TiN(111) with a full O layer on the sites of the next N layer and one third of the O terminated by H, versus amorphous SiO₂ (4.1 OH/nm²), initial uptake of tetrakis(dimethylamido)zirconium with no inhibitor, gas-phase precursor at a pressure of 10 Pa; transition-state theory on r2SCAN+rVV10 (no better than guessing on published processes) (remark: this method missed its lab check on sticking probabilities; first steps on ideal surfaces, not a film's selectivity; one patch of a glass that a learned potential made; the slab has a lower form; this approach missed its lab check on selectivity; uptake on SiO2 may be too high; uptake on oxidised TiN is rough); decades of uptake selectivity, oxidised TiN over SiO₂, at 150 °C: 0.0; decades of uptake selectivity, oxidised TiN over SiO₂, at 250 °C: 0.0; decades of uptake selectivity, oxidised TiN over SiO₂, at 350 °C: 0.0